Calculated properties

According to r2SCAN ΔSCF on r2SCAN+rVV10 geometries, a surface Zn atom (bonded to 4 O; 1.4 Å below the adsorbate-free surface's top heavy atom) beside intact adsorbed SiMe3(NMe2) on (0001) face of wurtzite-structure ZnO after hydroxylation, carrying 5.6 OH bridges per nm² (coverage 0.92 per nm²) (remark: its lab check passed, but had no case like this; the slab has an unscreened polarization field; the slab's own field lowers the top's lines by roughly 0.2 eV against the substrate's; its calibration, in a metal, may not carry over; a bond of the surface opens) has a BE(Zn 2p3/2) relative to E_vac of the surface prior to adsorption (single-line experimental calibration) of 1024.69 eV. According to r2SCAN ΔSCF on r2SCAN+rVV10 geometries, a Zn atom (in C2H5Zn; bonded to C, and to 2 C and 2 Si of the surface) of reacted ZnEt2 (split into C2H5Zn (on C and Si) and C2H5 (on Si)) on clean 4H-SiC (112̄0) (coverage 0.93 per nm²) (remark: its lab check passed, but had no case like this; its calibration, in a metal, may not carry over; other products may be lower) has a BE(Zn 2p3/2) relative to E_vac of the surface prior to adsorption (single-line experimental calibration) of 1027.68 eV. At the PBEsol ΔSCF on r2SCAN+rVV10 geometries level, a Zn atom (in C2H5Zn; bonded to C, and to Ge of the surface) of reacted ZnEt2 (split into C2H5Zn (on Ge) and C2H5 (on Si)) on clean Si₀.₅Ge₀.₅(100)-p(2×2) with buckled dimers (coverage 0.82 per nm²) (remark: its lab check passed, but had no case like this; one random arrangement of the alloy; its calibration, in a metal, may not carry over; other products may be lower) shows a BE(Zn 2p3/2) relative to E_vac of the surface prior to adsorption (single-line experimental calibration) of 1027.31 eV. At the HSE06 ΔSCF on r2SCAN+rVV10 geometries level, a Zn atom (bonded to 2 C, and to O and Al of the surface) of intact adsorbed ZnEt2 on pristine am-Al₂O₃ surface (coverage 0.90 per nm²) (remark: its lab check passed, but had no case like this; one small patch, and a learned potential made the glass; its calibration, in a metal, may not carry over; at best metastable, as a reacted form is lower; a bond of the surface opens) shows a BE(Zn 2p3/2) relative to E_vac of the surface prior to adsorption (single-line experimental calibration) of 1027.55 eV.